First-principles data

compound  space group  case  method  harmonic average of the effective mass of holes over crystal directions [m_e]
Cd<sub>2</sub>Zn<sub>4</sub>S<sub>5</sub>Te  P3, #143  cell parameters taken from Mg<sub>2</sub>Zn<sub>4</sub>S<sub>5</sub>Te  PBEsol  0.361